Calculations on the initial uptake of Mo(CO)6 after the inhibitor CF3COOH (100 Pa; a layer with a one-molecule gap in each cell wherever it stays) on bare Mo(110) versus amorphous SiO2 with 4.1 OH per nm² (precursor at 10 Pa) with transition-state theory on rev-vdW-DF2//r2SCAN+rVV10 (no better than guessing on published processes) (remark: this method missed its lab check on sticking probabilities; first steps on ideal surfaces, not a film's selectivity; one patch of a glass that a learned potential made; the slab has a lower form; this approach missed its lab check on selectivity; uptake on Mo(110) is rough) yield a log10 of the uptake rate on Mo(110) over that on SiO2 (150 °C) of 0.4, a log10 of the uptake rate on Mo(110) over that on SiO2 (250 °C) of 0.7 and a log10 of the uptake rate on Mo(110) over that on SiO2 (350 °C) of 0.4.